Simulation summary

Compound  Symmetry  Theory  Result
MgAuZn2Se4  I-42m  HISS  theoretical bandgap 0.0 eV
NaBe4As3  R-3m  DFT (r2SCAN)  electron band mass 0.32 mₑ